Computed values

[PBE] Li3Te4VO12 (P1): V/N = 14.4 Å^3/atom
[MACE-MPA-0 (machine-learned potential)] Sr2ZrPbO6 (P4/mmm): V/N = 15.2 Å^3/atom